First-principles data

compound; space group; system; method; remark; result
Pb5SnS6; C2/m; -; HSE06; -; computed minimum direct band gap 0.608 eV
B1 Se2 Ta2; -; substitutional phosphorus on the selenium site (PSe) in a sheet, on 1 of 14 sublattice sites; r²SCAN; doubtful; work function φ 5.25 eV
Ni1 Pd2; #139; (001) slab, t_film = 21.8 Å; LDA; -; "DOS within ~0.2 eV of EF 1.654 states/eV per atom; spin polarisation near the Fermi level -61.55 %; max. atomic spin moment ms 0.822 μB"
Nb3ON2; P4/mmm; -; HSE06; -; DOS within ~0.4 eV of EF 0.345 states/eV per atom
Au1 La2 Rh2; #65; (110) slab, t_film = 11.4 Å; HSE06; -; DOS within ~0.2 eV of EF 0.442 states/eV per atom
RuO2; Pa-3; Be substituting for Ru, 1 in 8; vdW-DF-cx; -; DOS within ~0.4 eV of EF 0.544 states/eV per atom
Ba1 Ge2 Ir1 Ru1; #119; -; r²SCAN+SOC; -; DOS within ~0.4 eV of EF 0.396 states/eV per atom
Al2 Cu4 Zn3; #164; (101̄0) slab, t_film = 10.8 Å; LDA; doubtful: it includes the strain energy of another functional's geometry; surface energy γ 1.46 J m-2